Simulation summary

| crystal | space group | method | crystal density [g/cm³] | signed distance to the hull of all other phases (positive above) [meV atom⁻¹] | crystal binding energy relative to isolated atoms [eV per atom] | electronic DOS g(E<sub>F</sub>) [per eV per atom] |
|---|---|---|---|---|---|---|
| Ti2Ni2Sn | P42/mnm | r²SCAN | 7.51 | 13 | 4.88 | 0.46 |